First-principles data

r²SCAN predicts that AgNiCoO4 (Pbcm, no. 57) has a magnetization M of 0.00 μ_B/atom.